Computed values

Within ωB97X-D3(BJ), gaseous NiMe⁺ (triplet, cation of: methylnickel) is found to have a nickel–carbon distance of 1.924 angstrom.

tetragonal intermetallic Ru2Al3 [I4/mmm] was studied in r2SCAN+SOC (remark: not checked against measurements), where its Sharvin conductance per unit area through the (001) plane equals 0.271 ×10¹⁵ S/m², its Sharvin conductance per unit area through the (100) plane equals 0.485 ×10¹⁵ S/m², its Sharvin conductance per unit area through the (110) plane equals 0.507 ×10¹⁵ S/m², its Sharvin conductance per unit area through the (101) plane equals 0.478 ×10¹⁵ S/m², its Sharvin conductance per unit area through the (111) plane equals 0.503 ×10¹⁵ S/m² and its mean ballistic G/A, averaged over all planes equals 0.435 ×10¹⁵ S/m².

gaseous Si(NH3)⁻ (quartet, in loosely held pieces, anion of: amminesilicon) was studied in ωB97X-D3(BJ), where its silicon–nitrogen distance equals 3.837 angstrom.

Within ωB97M-V//ωB97X-D3(BJ), gaseous GaCl2(OH2) (name: aquadichlorogallium) is found to have an energy change of the cation on relaxation from the neutral geometry of -1.61 eV and an E⁻(R_anion) − E⁻(R_neutral) for an anion made of weakly interacting fragments of -1.16 eV.

the reaction Al(C2H5)3* → Al(C2H5)2* + C2H5* on Al/Ni-terminated NiAl(110) precovered with 3.0 (Cp) per nm² (simulation cell of 1.64 nm² in the surface plane) was studied in rev-vdW-DF2 (remark: this method missed its lab check on clean surfaces' barriers; it binds differently on the clean surface; the clean surface's cell may differ in width), where its change in transition-state energy from the clean surface, with both energies relative to the gas equals 1.49 eV.

The reaction Si-O + HBr → Si-Br + H-O of one molecule with one Si-O bond in organosilicate glass (SiCOH) with two methyl groups to three Si (modelled as Si27C18O45H54) (at one 1.63 Å bond picked for a low transition state, with the attacked Si bonded to 3 O and 1 C, and the leaving O to 2 Si at an angle of 140° to the bond) was studied in PBE0-D3(BJ) on r2SCAN+rVV10 geometries (remark: barely checked against measurements; the glass is a bond-switching model; probably about 0.2 eV too low, to judge by coupled cluster on molecules), where its transition state energy E_TS (referenced to the free gas and pristine glass) equals 0.79 eV and its reaction barrier measured from the molecule's most stable state beside the bond equals 1.17 eV.

an extra Mo atom in amorphous Ta2O5 (charge +5, mean over cells' lowest sites) was studied in r2SCAN meta-GGA (remark: this method missed its lab check; a learned potential made the glass), where its d_NN of Mo equals 1.74 angstrom.

a Si vacancy near the interface of SiO2 on Si(001) under 1.5% biaxial tension (distance to interface 1: 2.1 Å, within Si, site coordination: 4 Si, Fermi level: Si VBM, reference phase: Si) was studied in r2SCAN meta-GGA (remark: one site in one model; the defect moves or rebonds away from this site; includes a wider rearrangement of the stack; a lower state of another sort isn't counted; not checked against measurements), where its E_f (q = -2) equals 3.67 eV.